{"compound": "reaction of SnCl4 with Si2Cl6 to form Sn(SiCl3)Cl3 and SiCl4 in the gas phase", "method": "ωB97X-D3(BJ)", "r(Sn–Si) for the bond formed in the first product [Å]": 2.52, "MBO(Sn–Si) for the new bond in the first product": 0.84, "Hirshfeld charge of Sn in the first product [e]": 0.42, "d(Si–Cl) of the new bond in the second product [Å]": 2.02, "MBO of the newly formed Si–Cl bond in product 2": 1.25, "Hirshfeld charge on Si in the second product [e]": 0.34}